First-principles data

zinc-blende gallium arsenide, hydrogen-vacancy pair (H_i–V_As), charge -1, spin 1/2, about C1 symmetry, nucleus: As with 4 Ga at 2.44 to 2.49 Å, 2.49 Å from the atom with the most spin
functional: DFT-HSE06
remark: this charge is never the stable one; the isotropic part lacks core polarization; in a test radical the isotropic part was over 25% off the all-electron value
⁷⁵As principal hyperfine coupling constant of smallest magnitude: 142 MHz
arsenic-75 hyperfine tensor eigenvalue with the middle absolute value: 146 MHz
principal HFCC A(⁷⁵As), greatest in magnitude: 216 MHz